DFT results

We ran r²SCAN+U on orthorhombic Cr1 O4 Sc1 Zn1 in Imma, No. 74 and found that its site-averaged Cr spin moment (incl. induced contributions) is 3 Bohr magnetons.